Computed values

Q: What does DFT (PBEsol) give for the (100) surface plane of CrPAs (C2/m) (3.6 Å thick film) (remark: doubtful)?
A: The surface formation energy is 1.42 J m-2.

Task: estimate the PET-OMat-S (machine-learned potential) result for the (001) surface of TaNi2 (I4/mmm) (3.9 Å film).
Answer: surface formation energy 2.38 J m-2

Task: estimate the SevenNet-0 (machine-learned potential) result for the (100) surface of PdNiSi2 (Pmn21) (5.1 Å film).
Answer: surface formation energy 0.98 J m-2

Q: What does DFT (LDA) give for the (11-20) surface of ZnHg2S2Se (P3m1) (8.3 Å film) (remark: doubtful: it includes the strain energy of another functional's geometry)?
A: The surface formation energy is 0.38 J m-2.

Q: What does DFT (PBEsol) give for the (100) surface plane of PdSn (Pnma) (12.2 Å thick film)?
A: The surface formation energy is 1.39 J m-2.

Task: estimate the DFT (PBE) result for the (11-20) surface plane of hexagonal MnCoGe (8.2 Å thick film).
Answer: surface formation energy 1.59 J m-2

Q: What does DFT (PBEsol) give for the (001) surface of rock-salt ScN (Fm-3m) (17.9 Å film)?
A: The surface formation energy is 1.35 J m-2.

Q: What does PET-OMAD-S (machine-learned potential) give for the (010) surface plane of ZrTiSi4 (Amm2) (3.6 Å thick film)?
A: The surface formation energy is 2.08 J m-2.

Q: What does MACE-MPA-0+D3(BJ) (machine-learned potential) give for the (110) surface of chalcopyrite CuInS2 (I-42d) (7.9 Å film)?
A: The surface formation energy is 0.67 J m-2.

Task: estimate the SevenNet-l3i5+D3(BJ) (machine-learned potential) result for the (100) surface plane of RbAuO2 (Cmcm) (9.4 Å thick film).
Answer: surface formation energy 0.31 J m-2

Task: estimate the DFT (LDA) result for the (11-20) surface plane of CdSiCTe (R3m) (3.9 Å thick film) (remark: doubtful: it includes the strain energy of another functional's geometry).
Answer: surface formation energy 0.50 J m-2

Task: estimate the RPBE result for the (100) surface plane of LaNiSi (I4_1md) (10.5 Å thick film) (remark: doubtful: it includes the strain energy of another functional's geometry).
Answer: surface formation energy 1.16 J m-2